Calculated properties

## glassy InGaZnO4, O atom (bonded to 2 Ga and 2 Zn; to 2 Ga and 1 Zn without the defect; 3.65 Å from the defect) at interstitial H (charge -1; as a hydroxyl; nearest metals Zn at 2.4 Å, Zn at 2.4 Å, Zn at 2.5 Å, In at 2.7 Å and Ga at 2.8 Å)
HSE06 on r2SCAN geometries results
remark: such values missed their lab check; a learned potential made the glass; metals trap two of the electrons, and in HSE06 such forms are almost never as stable as charge +1; includes a lasting rearrangement of the glass
¹⁷O NMR quadrupolar coupling parameter C_Q: -2.85 MHz